DFT results

formula & space group & theory & modulus of rigidity [GPa] & modulus of elasticity [GPa] & negative ratio of transverse to axial strain & ρ_calc [g/cm³] & bulk modulus under hydrostatic loading [GPa] & A^U \\
\hline
Sr2Ca2Cu3GaO9 & Ima2, orthorhombic & DFT (r2SCAN) & 64.3 & 165 & 0.28 & 5.17 & 124 & 0.27 \\
VCrFe & P4/nmm & DFT (r2SCAN) & 102 & 243 & 0.19 & 6.97 & 132 & 0.06 \\
SrMg3Rh2 & P6/mmm, hexagonal & DFT (r2SCAN) & 30.6 & 79.4 & 0.30 & 4.87 & 65.4 & 0.02 \\
SrMgNiF6 & P-31c, trigonal & r²SCAN+U & 30.9 & 81.7 & 0.32 & 3.82 & 75.2 & 1.0 \\